Computed values

compound & space group & theory & formation energy per atom [eV/atom] \\
\hline
ZrAgZn$_2$ & Fm-3m & PET-OMat-S (machine-learned potential) & -0.2 \\